Computed values

| Formula | System | Functional | Remark | A_iso(²⁹Si) [MHz] | Anisotropic ²⁹Si hyperfine constant b (A∥ = a + 2b) [MHz] |
|---|---|---|---|---|---|
| diamond cubic Si | substitutional As dopant paired with an interstitial F atom (As_Si–F_i), charge +1, spin 1/2, about Cs symmetry, nucleus: Si with 3 Si at 2.34 to 2.35 Å and 1 As at 2.39 Å, 3.44 Å from the atom with the most spin | DD-PBE0 on HSE06 geometries | this charge is never the stable one; probably depends on the cell's size; the isotropic part lacks core polarization | -20.5 | 0.22 |